{"formula": "NiCoNbSi2", "sg": "F222", "xc": "AM05", "remark": "doubtful: it includes the strain energy of another functional's geometry", "energy of mixing from NbNi2Si2 and NbCo2Si2 in the I4/mmm structure [meV/atom]": 13.47}